{"compound": "Sr3Pd2Au2Si4", "space_group": "Immm", "method": "r2SCAN", "elastic constant C44 [GPa]": 39.5, "elastic constant C55 [GPa]": 44.0, "elastic constant C66 [GPa]": 32.3}
{"compound": "Mn3Rh13", "space_group": "Amm2", "method": "r2SCAN", "K_0 [GPa]": 231}
{"compound": "ScRu2GaC", "space_group": "Cmcm", "method": "r2SCAN", "DOS at the Fermi level [per eV per atom]": 0.42}
{"compound": "Cs2MgSe2", "space_group": "Ibam", "method": "r2SCAN+rVV10", "shear modulus [GPa]": 5.2, "modulus of elasticity [GPa]": 14.4, "Poisson coefficient": 0.39, "D_calc [g/cm³]": 4.07, "B [GPa]": 21.8, "universal anisotropy factor A_U": 14}